Simulation summary

Ag$_{2}$Cu [C2/m], Pd substituting for Ag ($\mathrm{Pd_{Ag}}$) (site 3 of 3), 1 in every 24 substituted by r2SCAN meta-GGA → D(E) averaged from about 0.4 eV below to about 0.4 eV above E$_{F}$ 0.288 states/eV per atom
Al$_{2}$BaTe$_{4}$ [P4/nbm], (100) slab, 16.9 Å slab by DFT (PBEsol) → CBM depth below vacuum 3.72 eV
La$_{2}$Pd$_{6}$Zn [P$\bar{3}$m1], (10$\bar{1}$0) slab, 9.9 Å slab by r2SCAN+SOC → theoretical band-gap energy 0.00 eV
BaLaTe$_{2}$ [R$\bar{3}$m], Se substituting for Te ($\mathrm{Se_{Te}}$), 1 in every 14 substituted by DFT-LDA (remark: doubtful) → D(E) averaged from about 0.4 eV below to about 0.4 eV above E$_{F}$ 0.500 states/eV per atom
Cs$_{2}$HKO$_{8}$Se$_{2}$ [C2/m] by HSE06 hybrid DFT (remark: doubtful: the cell and its end members may not have kept one structure) → mixing enthalpy with respect to C2/m Cs$_{3}$HSe$_{2}$O$_{8}$ and C2/m K$_{3}$HSe$_{2}$O$_{8}$ 1.952 meV/atom
PbMn2Cl6 [P-31m], (11-20) surface, 9.7 Å film by r2SCAN meta-GGA → magnetic moment per atom 1.11 μ_B/atom
ordered Hf$_{0.5}$Zr$_{1.5}$N [Amm2], (010) slab, 15.2 Å slab by HSEsol (remark: doubtful: it includes the strain energy of another functional's geometry) → E$_{surf}$ 2.40 J m⁻²
Al$_{4}$Cu$_{3}$La$_{2}$Pd [P$\bar{4}$m2], neutral La antisite on the Cu site ($\mathrm{La_{Cu}}$) (4-fold site), supercell size: 40 atoms, reference: pure elements by HSE06 hybrid DFT (remark: doubtful: it includes the strain energy of another functional's geometry) → formation energy 1.25 eV
CaHgBr2 [R-3m], (11-20) surface, 6.2 Å film by HSE12s+SOC → ionization potential (IP) 5.56 eV
ordered In$_{0.75}$Ga$_{0.25}$P$_{0.5}$Sb$_{0.5}$ [R3m], Ge substituting for Ga ($\mathrm{Ge_{Ga}}$), 1 in every 4 substituted by DFT (PBEsol) → D(E) averaged from about 0.4 eV below to about 0.4 eV above E$_{F}$ 0.139 states/eV per atom
As$_{4}$Cd$_{2}$Ge [Pnma], Au substituting for Cd ($\mathrm{Au_{Cd}}$), 1 in every 8 substituted by HSE06 hybrid DFT → theoretical width of the largest electronic gap close to E$_{F}$ 0.353 eV, theoretical ε(lowest unoccupied) − ε(highest occupied) 0.000 eV
La3Ag2Ga4 [C2/m] by SOGGA → D(E) averaged from about 0.2 eV below to about 0.2 eV above E$_{F}$ 0.653 states/eV per atom
Pb2HfRuO6 [I4/m], (100) surface, 5.6 Å film by DFT (PBEsol) → CBM depth below vacuum 4.40 eV
ordered NaInAs$_{0.75}$P$_{0.25}$ [P1] by r2SCAN+D3(BJ) (remark: doubtful: it includes the strain energy of another functional's geometry) → mixing enthalpy with respect to C2/m NaInP and C2/m NaInAs 1.007 meV/atom
ordered Cd$_{0.5}$Zn$_{0.5}$Se$_{0.5}$Te$_{0.5}$ [Cm] by MACE-MPA-0+D3(BJ) (machine-learned potential) → volume 28.8 Å3/atom
ordered Cd$_{0.4}$Zn$_{0.6}$S$_{0.4}$Se$_{0.6}$ [R3m] by PET-OMAD-S (machine-learned potential) → volume 23.3 Å3/atom